Simulation summary

We ran r2SCAN+rVV10 on H-covered Al(100) at a coverage of 9.4 H atoms/nm², starting from the clean surface (1.27 nm² cell) (remark: from a provisional projection) and found that its bond-averaged H-Al ICOHP for added H atoms with Al coordination number 2 is -3.19 eV and its mean BO(H–Al) by ICOBI, added H bonded to 2 Al is 0.40. When the mean line of the regular Al atoms inside the amorphous Al2O3 in a stack of Al2O3/GaAs(001) stack (Ga-terminated substrate) is calculated with PBEsol on HSE06 geometries (remark: one small model of the interface; the frozen core made Al's shifts 12% off in test molecules), the spread (standard deviation) of initial-state 2p core-level shifts among aluminum atoms is 0.35 eV. We ran r2SCAN+rVV10 on the etch step (*Si)3SiCl + HCl(g) → (*Si)2SiCl2 + *SiH (HCl breaking the Si-Si back bond) on Si(111) with one H on each top Si atom (1.15 nm² cell) and found that its ZPE correction to the adsorption energy before reaction is 0.03 eV. When O interstitial in amorphous In-Zn-O (In:Zn = 1:3) (at a site where it rests at charge 0 as a peroxide ion, with O bonded to Zn at 2.08 Å, In at 2.27 Å, and O bonded to Zn at 2.02 Å, Zn at 2.02 Å, Zn at 2.05 Å, Fermi level at the conduction band minimum, against ½O2) is calculated with HSE06 (remark: a learned potential made the glass; not checked against measurements, and a related check on crystals missed; a single hole may be bound too weakly; one site in one model; includes a lasting rearrangement of the glass), the formation energy of the defect in the -1 charge state is 0.92 eV. We ran HSE06 on r2SCAN+rVV10 geometries on paired La_Zr and V_O at the 180° DW on (010) in o-ZrO2 (Pca2_1) (with the tetragonal pattern reversed and the polar layers in register, which is locally Pbca, charge +1, defect at (0, 0, 0) and (0.25, -0.25, -0.25) of the non-polar parent's cell, 3-fold O site, one defect per 54 Å² of wall, wall moving with oxygen crossing the cation plane) (remark: not checked against measurements) and found that its intrinsic domain-wall motion barrier (no defect) for the same wall area is 0.768 eV. When an m-HfO2 (001) slab in vacuum (P21/c, 6 cation layers) (with 1 H2O taken up on each face per 26 Å² cell) is calculated with HSE06 on r2SCAN+rVV10 geometries (remark: not checked against measurements; sensitive to the arrangement of H), the vacuum-level difference ΔE_vac between the two sides (absolute value) is 0.00 eV and the ionization energy shift with respect to the bare film (referenced to the bulk band edge, average of both faces) is -0.66 eV. When the gas-phase reaction cyclo[CH(SiH3)CHCHCHCH] → Cp + SiH3 is calculated with a collision-limit estimate on PBE0-D3(BJ) with Lindemann falloff (remark: not checked against measurements), the log10 of the upper limit to the rate constant in s⁻¹ at 300 °C in 100 Pa of N2 is -7.1. We ran r2SCAN+rVV10 on atomic F adsorbed on bare hexagonal La2O3(0001) (coverage 0.83 per nm²) and found that its E_def,surf is 2.16 eV, its interaction energy between the distorted adsorbate and distorted surface is -5.15 eV, its change in nonlocal dispersion energy on adsorption is -0.06 eV, its change in zero-point energy upon adsorption is 0.04 eV and its largest harmonic wavenumber of the adsorbed species is 286 cm⁻¹. When an In atom (with a share of the trapped electrons; neighbours O at 2.20, 2.21, 2.26 and 2.32 Å; nearest metal In at 3.08 Å; 5.86 Å from the defect) at interstitial H (charge -1; as a hydroxyl; nearest metals Zn at 2.6 Å, In at 2.7 Å, In at 2.8 Å, Zn at 2.9 Å and In at 3.1 Å) in indium zinc oxide (amorphous, 2 In per 1 Zn) is calculated with r2SCAN (remark: a learned potential made the glass; it may ionize in a larger cell; metals trap two of the electrons, and in HSE06 such forms are almost never as stable as charge +1), the increase in s-electron count within the atomic sphere relative to the same atom without the defect is 0.13. When pseudomorphic Os on bare c-TaN(100) is calculated with PBEsol (remark: the same calculation in r2SCAN+rVV10 missed its lab check on wetting; depends on the slab's thickness, as the crystal is unstable; a layer relaxed to another structure in this method; a soft, vacancy-free slab, unlike the real crystal; the slab's layers can slide, which moves energies by 0.2 eV), the energy cost per film atom of growing monolayer 1 from strain-free bulk metal (negative when wetting is favoured) is 1.95 eV, the first-monolayer wetting energy per unit area relative to the bulk metal (negative = wetting) is 3.24 J m-2 and the average energy per atom to desorb the whole first monolayer as free atoms is 7.51 eV. We ran HSE06 ΔSCF on a Ga atom (bonded to 4 O at 1.83 to 1.88 Å; 5.2 Å into the β-Ga2O3 from the interface) in a stack of amorphous SiO2 on (-201) β-Ga2O3 (remark: atoms' shifts narrowly missed their lab check; one small model of the interface) and found that its Ga 2p CLS vs. the average BE in the β-Ga2O3 interior is 0.05 eV. When the Co/Si-terminated CoSi(100) slab with Cl substituted for one of its top-layer Si atoms (Cl relaxes off the site) is calculated with RPBE on rescaled rev-vdW-DF2 geometries (remark: the same calculation in rev-vdW-DF2 missed its lab check on pure metals; the clean slab may be magnetic), the substitution energy of Cl for Si (Cl referenced to gas-phase HCl minus ½ H2, Si to solid Si) is 0.84 eV. We ran DD-RSH-CAM on substitutional vanadium on the Al site in Al7BN8 [Cm] (an ordered alloy, on the 4b site with 4 N neighbours at a mean 1.90 Å) (remark: a charge may not be stable; the carriers may be the host's own; this method missed its lab check) and found that its lowest stable charge state q is -4 e. We ran HSE06 on r2SCAN geometries on a Ga atom (neighbours O at 1.84, 1.85, 1.88 and 1.89 Å; nearest metal Ga at 3.06 Å; 2.32 Å from the defect) at interstitial H (charge 0; as H on metal; nearest metals Zn at 2.0 Å, Ga at 2.3 Å, Ga at 2.5 Å, Zn at 2.6 Å and Zn at 2.7 Å) in amorphous InGaZnO4 (remark: a learned potential made the glass; the structure isn't a minimum in HSE06; this method's Ga and In couplings were 30 to 70% too small in two measured radicals; the isotropic part lacks core polarization; this form is never the stable one in HSE06) and found that its ⁶⁹Ga isotropic hyperfine coupling constant is -63.9 MHz, its ⁶⁹Ga hyperfine tensor eigenvalue closest to zero is -62.4 MHz, its intermediate-magnitude ⁶⁹Ga A-tensor principal component is -64.0 MHz and its principal ⁶⁹Ga hyperfine coupling constant of largest magnitude is -65.2 MHz. When an O atom (neighbours In at 2.01 Å (which has 6 O), In at 2.08 Å (5 O), In at 2.10 Å (5 O); 2.43 Å from the defect) at interstitial H (charge -1; as H on metal; nearest metals In at 1.8 Å, In at 1.9 Å, In at 3.2 Å, In at 3.3 Å and In at 3.4 Å) in amorphous form of In2O3 is calculated with LAK on r2SCAN geometries (remark: such values missed their lab check; a learned potential made the glass; usually not the lowest form at this charge; includes a lasting rearrangement of the glass), the nuclear quadrupole coupling constant C_Q of ¹⁷O is 3.82 MHz and the EFG asymmetry parameter η is 0.20. When an adlayer of TiCp on Al-terminated Al3Ti(110) (1.87 nm² cell) is calculated with r2SCAN+rVV10//rev-vdW-DF2 (remark: not checked against measurements; the program warned about an electronic state), the adlayer formation energy per adsorbate at 1.6/nm², with bulk Ti, gaseous CH4 and gaseous H2 as reference states is 4.34 eV and the adlayer formation energy per adsorbate at 4.3/nm², with bulk Ti, gaseous CH4 and gaseous H2 as reference states is 4.81 eV. We ran LC-ωPBE-D3(BJ)/SMD//B3LYP-D4 on the aqueous cleavage of the B-N bond of B(OH)2-NHBH2 (a cluster model of boron nitride) by H3PO4 (3 further explicit waters, etchant at 1 mol/L, associative path) (remark: this method missed its lab check) and found that its activation free energy at 25 °C (largest rise from the reactants or any earlier minimum) is 80.1 kJ/mol and its log10(k_Eyring/s⁻¹) per bond at 25 °C with 1 mol/L etchant is -1.2. We ran HSE06-D3(BJ)//r2SCAN+rVV10 on the reaction O-H* + (O)2SiHCl* → (O)3SiH* + HCl (later ligand exchange; following O-H* + SiHCl3 → O-SiHCl2* + HCl and then O-H* + O-SiHCl2* → (O)2SiHCl* + HCl; the grafted Si is bonded to two O of the surface) on amorphous SiO2 with 4.1 OH per nm² (1.45 nm² cell) (remark: not checked against measurements; one patch of a glass that a learned potential made) and found that its E_rxn to the isolated products, best site sampled is 1.25 eV. We ran r2SCAN+rVV10 on rescaled PBEsol geometries on cleavage through a sheet of Ti on Co sites in the (0001) plane of Co [P63/mmc] (4.78 Ti per nm² or 1 per 4 primitive cells of the plane, neutral cell, cut between atomic planes 1.98 Å apart) (remark: not checked against measurements) and found that its W_sep(with Ti) − W_sep(pure) per Ti atom for rigid cleavage is -0.04 eV, its maximum traction under rigid separation (estimated at the PBEsol peak-traction opening) is 35.4 GPa and its peak traction change Δσ_max/σ_max,0 relative to the pure crystal (estimated at the PBEsol peak opening) is -3.8 %. We ran r2SCAN on a Si interstitial in zinc-blende cadmium sulfide [F-43m] (remark: the guest may have taken a host atom's site) and found that its closest silicon–sulfur distance, charge state +4 is 2.16 Å and its closest silicon–sulfur distance, charge state +2 is 2.19 Å. We ran r2SCAN on the (10-11) face of Ru (ruthenium) [P63/mmc] (16.4 Å slab, relaxed in the 1×1 cell, cut between atomic planes 1.71 Å apart, for the Ru atom 1.93 Å below the outermost atom) and found that its outward displacement from the ideal bulk position is 0.01 Å, its displacement parallel to the surface from the ideal bulk site is 0.01 Å, its partial charge from Bader analysis is 0.04 e and its minimum Ru-Ru distance is 2.614 Å. When CCHCHCC on the Al/Rh-terminated (110) surface of RhAl is calculated with optB88-vdW//rev-vdW-DF2 (remark: the same calculation in rev-vdW-DF2 missed its lab check), the formation energy referenced to gas-phase CH4 and H2 is 7.41 eV. When antiperovskite Ti3InC (r2SCAN structure) is calculated with HSE06 + Boltzmann transport with a constant mean free path (remark: not checked against measurements), the three-axis-averaged transverse orbital Δρ/ρ(0) at Bℓ = 100 T nm (ℓ the mean free path) is 0.23 %, the three-axis-averaged transverse orbital Δρ/ρ(0) at Bℓ = 1000 T nm (ℓ the mean free path) is 15 %, the ordinary (orbital) longitudinal magnetoresistance averaged over three axes at a field–mean-free-path product of 100 T nm is 0.024 % and the ordinary (orbital) longitudinal magnetoresistance averaged over three axes at a field–mean-free-path product of 1000 T nm is 1.1 %. When gaseous AlH2 (name: aluminium dihydride) is calculated with ωB97X-D3(BJ), the ZPE correction is 0.280 eV.